We ran DFT (PBEsol) on the (110) surface plane of Zr₃Fe (P4/mmm) (9.0 Å thin film) and found that its work function is 3.90 eV.